Computed values

Formula  Space group  System  measured  Theory  ΔEf [eV per atom]
Cs2AgGaBr6 (cesium silver gallium bromide)  P21/m, No. 11  -  -  r²SCAN+rVV10  -1.29
K4MgBeSi4O12  I-4  -  -  DFT (r2SCAN)  -2.75
KTaSe3 (potassium tantalum selenide)  Pna21, No. 33  -  -  DFT (r2SCAN)  -1.11
RbMnCl3  Pm-3m  -  RbMnCl3 (hexagonal, hexagonal BaTiO3 type, P63/mmc): formation enthalpy = -224.7 kcal/mol (298 K, solution calorimetry)  r²SCAN+U  -1.92
Nb7Sb (niobium antimonide)  P4/mmm, No. 123  -  -  DFT-PBE  -0.05
KSbF6  P312  -  -  hybrid DFT (HSE06)  -2.66
Li2LuYO4 (lithium lutetium yttrium oxide)  Pc, No. 7  -  -  hybrid DFT (HSE06)  -2.99
Al2Ta6O11 (aluminum tantalum oxide)  P-3m1, No. 164  -  -  DFT (r2SCAN)  -2.73
Ba(NH2)I  Pnma  -  -  r²SCAN+rVV10  -1.07
K2CaAs2O7  C2/c, No. 15  -  -  DFT (r2SCAN)  -2.07
IrTe2I  P21/c, No. 14  -  -  r²SCAN+D4  -0.33
HgAu2GeTe4  I222, No. 23  -  -  r²SCAN+rVV10  -0.05
TiVB (titanium vanadium boride)  P-62m, No. 189  -  -  DFT (r2SCAN)  -0.54
NaCrTi2O6  C2/m  -  -  DFT (r2SCAN)  -2.87
Mo5O14Cl2  Pc, No. 7  -  -  r²SCAN+rVV10  -1.97
YMo4C4 (yttrium molybdenum carbide)  I4/m, No. 87  NSP calculation  -  DFT (r2SCAN)  -0.27
SrMgHf2O6 (strontium magnesium hafnium oxide)  Cmcm, No. 63  -  -  r²SCAN+U  -3.56
CsMnVS4  I-4  -  -  DFT (r2SCAN)  -1.17
Zr3Ni2AuAl3 intermetallic  P-62m, No. 189  -  -  DFT (r2SCAN)  -0.64
Ni9O8Cl2  R-3m, No. 166  -  -  DFT (r2SCAN)  -1.08
LiAcTeF2  P-3m1, No. 164  -  -  hybrid DFT (HSE06)  -3.02
Ba3CdSn2  P-3m1  -  -  DFT (r2SCAN)  -0.61
YCr2O6  P-31m  -  -  r²SCAN+U  -2.46
RbYO2 (rubidium yttrium oxide)  R-3m, No. 166  -  -  DFT (r2SCAN)  -2.96
K2TcI6  I4/m  -  -  r²SCAN+rVV10  -0.89
Ti3Rh3As2Te  Imm2  -  -  DFT (r2SCAN)  -0.87
Cs3LuCl6  P21/c  -  -  DFT-PBE  -2.19
Ti5Sn2S12 (titanium tin sulfide)  P2/m, No. 10  -  -  DFT-PBEsol  -1.13
Li5Mg3MoO8F  R3, No. 146  -  -  DFT (r2SCAN)  -2.56
TlAgS (thallium silver sulfide)  Cmme, No. 67  -  TlAgS (phase not stated): formation enthalpy = -0.253 eV/atom (298 K, EMF)  optB86b-vdW  -0.21
KTaWN4 (potassium tantalum tungsten nitride)  I-4, No. 82  -  -  r²SCAN+rVV10  -0.81
BaNiCoO4 (barium nickel cobalt oxide)  R-3, No. 148  -  -  r²SCAN+U  -1.64